Computed values

4H-SiC [P63mc], Cl on C's site next to interstitial F, 4H polytype, charge +1, spin 1/2, on the hexagonal site of C, about C1 symmetry, nucleus: Si with 4 C at 1.88 to 1.90 Å and 1 Si at 2.63 Å, 2.63 Å from the atom with the most spin
functional: DD-PBE0 on HSE06 geometries
integrated spin magnetization in the atom's Voronoi volume: 0.052 electrons

ordered Hf₀.₅Zr₀.₅O₂ [Pc], La_{Zr}-Ti_{Hf} complex, polar orthorhombic phase, Hf and Zr in alternate (001) planes, charge -2, spin 1/2, about C1 symmetry, nucleus: Zr with 7 O at 2.05 to 2.26 Å, 3.47 Å from the atom with the most spin
functional: DD-PBE0 on HSE06 geometries
integrated spin magnetization in the atom's Voronoi volume: 0.001 electrons

HfO2 [Pca21], Al on Hf's site next to Ta on Hf's site, charge +1, spin 1/2, about C1 symmetry, nucleus: Hf with 7 O at 2.02 to 2.46 Å, 2.46 Å from the atom with the most spin
functional: DD-PBE0 on HSE06 geometries
remark: the electron may be partly the host's own
integrated spin magnetization in the atom's Voronoi volume: -0.006 electrons